{"compound": "FeMnB3", "space_group": "Cmcm", "method": "r2SCAN+DMFT at 600 K with a fixed double counting", "magnetic ions' share of the states at the poorer edge of the gap by DMFT, taken as 0 if there is no gap or a wide band sets it [%]": 0.00}
{"compound": "rutile GeO2", "space_group": "P42/mnm", "method": "DFT (r2SCAN)", "magnetic moment [μB/atom]": 0.00}
{"compound": "monoclinic AlGaO3", "method": "DFT (r2SCAN)", "volume [Å³/atom]": 9.8}
{"compound": "SnGa2CaN4", "space_group": "I-42m", "method": "the RPA on formation and cohesion (on r2SCAN's orbitals)", "remark": "from white Sn", "formation energy by the RPA [eV per atom]": -0.43}